DFT results

compound & space group & theory & bulk modulus [GPa] \\
\hline
ordered Hg0.25Cd0.25Zn0.5Se & Pmm2 & PBEsol & 58 \\